Calculated properties

compound & system & functional & remark & result \\
\hline
polar orthorhombic (Pca21) ZrO2 with Sc on 6.25% of the cation sites and Nb on 6.25% of the cation sites & stress-free, one quasi-random Zr28Sc2Nb2O64 cell & r2SCAN & not checked against measurements & lattice constant a 5.277 Å; lattice constant b 5.055 Å; lattice constant c 5.085 Å \\
perovskite SrTiO$_{3}$ with 1 Ti replaced by Zr in a supercell of 4 formula units & (110) epilayer with 0% biaxial strain, sp. gr. P1, pseudocubic a ≤ b & LDA & not checked against measurements; for one orientation of the dopants & lattice constant a 3.895 Å; lattice constant b 3.913 Å; lattice constant c 3.908 Å; volume per formula unit 59.57 Å³; mean bond angle at the anions that join octahedra 165.1 degrees; largest deviation of a cell angle from 90° 0.2 degrees \\
zinc blende AlN doped with 33.3% Nd on the cation sites & 0 GPa, Al$_{32}$Nd$_{16}$N$_{48}$ quasirandom supercell, single configuration & PBEsol & not checked against measurements & lattice constant a 4.707 Å \\
rutile TiO$_{2}$ & (110) film clamped to the lattice of MoO2, space group Imma, the ideal rutile cell's axes a ≤ b & r2SCAN+rVV10 & not checked against measurements & lattice constant a 4.744 Å; lattice constant b 4.744 Å; lattice constant c 2.781 Å; volume per formula unit 31.26 Å³; largest deviation of a cell angle from 90° 2.5 degrees \\
vacancy-compensated Y-doped Pca2₁ Hf$_{0.5}$Zr$_{0.5}$O$_{2}$, Y on 12.5% of cation sites and vacancies on 3.12% of O sites & 0 GPa, Hf$_{14}$Zr$_{14}$Y$_{4}$O$_{62}$ quasirandom supercell, single configuration & r2SCAN+rVV10 & - & lattice constant a 5.255 Å; lattice constant b 5.079 Å; lattice constant c 5.126 Å \\
rutile TiO2 with 2 Ga for Ti and 1 O vacancy in 8 formula units & lowest arrangement found, stress-free, space group P1, the ideal rutile cell's axes a ≤ b & r2SCAN+rVV10 & not checked against measurements & lattice constant a 4.581 Å; lattice constant b 4.581 Å; lattice constant c 2.974 Å; volume per formula unit 31.19 Å³; largest deviation of a cell angle from 90° 1.8 degrees \\
gadolinium- and gallium-doped Pca2_1 ZrO$_{2}$ with the two dopants on 6.25% and 6.25% of the cation sites respectively and 3.12% of the O sites vacant for charge compensation & 0 GPa, Zr$_{28}$Gd$_{2}$Ga$_{2}$O$_{62}$ quasirandom supercell, single configuration & HSE06 & not checked against measurements & lattice constant a 5.277 Å; lattice constant b 5.080 Å; lattice constant c 5.113 Å \\
orthorhombic Pca2_1 HfO$_{2}$:Ce with Ce on 6.25% of cation sites and the dopants put into adjacent cation planes in turn, the planes normal to the polar phase's c axis & no applied stress or strain, modeled with a Hf$_{30}$Ce$_{2}$O$_{64}$ cell & r2SCAN & - & lattice constant a 5.269 Å; lattice constant b 5.060 Å; lattice constant c 5.087 Å \\